According to HSE06, Zr5In3(110) surface (Fmmm) (slab thickness = 10.2 Å) (remark: doubtful: it includes the strain energy of another functional's geometry) has a surface formation energy of 1.5 J m⁻².
According to r2SCAN, the (100) surface of Ti2PdZn (I4/mmm) (5.8 Å film) has a surface formation energy of 1.8 J m⁻².
At the BEEF-vdW level, Fr3Bi(110) surface (Fm-3m) (slab thickness = 9.9 Å) (remark: doubtful: it includes the strain energy of another functional's geometry) shows a surface formation energy of 0.2 J m⁻².
At the SevenNet-0 (machine-learned potential) level, Zr6AlO(11-20) surface (R-3) (slab thickness = 4.2 Å) shows a surface formation energy of 1.7 J m⁻².
According to PET-MAD-S 1.6 (machine-learned potential), the (001) surface of ZrGa2Al3 (C2/c) (3.9 Å film) has a surface formation energy of 1.2 J m⁻².
According to AM05, Tl2HgGeTe4(100) surface (I-42m) (slab thickness = 12.5 Å) (remark: doubtful: it includes the strain energy of another functional's geometry) has a surface formation energy of 0.2 J m⁻².
According to r2SCAN, the (100) surface of In2GaP2Sb (I-4m2) (6.3 Å film) has a surface formation energy of 0.6 J m⁻².
At the SCAN+rVV10 level, the (110) surface of Rb3TaSe2Po2 (Fmm2) (17.0 Å film) (remark: doubtful: it includes the strain energy of another functional's geometry) shows a surface formation energy of 0.2 J m⁻².
At the LDA level, Cd4HgS4Te(100) surface (Imm2) (slab thickness = 8.5 Å) (remark: doubtful: it includes the strain energy of another functional's geometry) shows a surface formation energy of 0.5 J m⁻².
At the HSE03 level, NbFeGe(010) surface (Pnma) (slab thickness = 7.6 Å) (remark: doubtful: it includes the strain energy of another functional's geometry) shows a surface formation energy of 0.6 J m⁻².
According to HSE06, Ag2CuAl4(010) surface (Imm2) (slab thickness = 7.7 Å) (remark: doubtful: it includes the strain energy of another functional's geometry) has a surface formation energy of 1.0 J m⁻².
According to PBEsol, the (100) surface of Ga4NAs2Sb (I-42m) (5.5 Å film) has a surface formation energy of 0.8 J m⁻².